Computed values

ZnLiRbS2 (space group I-4m2) was studied in PET-OMAD-S+D3(BJ) (machine-learned potential), where its volume equals 19.6 Å³/atom.
Within r²SCAN+D3(BJ)-ATM, Pd3AgCa8 (space group P422) is found to have a volume of 27.9 Å³/atom.
Within rVV10, Mo2WSe2Te4 (space group P3m1) (+1% biaxial strain parallel to (0001)) is found to have a volume of 25.8 Å³/atom.
Within MS1, ordered Hg0.25Cd0.75Te (space group I-42m) is found to have a volume of 35.0 Å³/atom.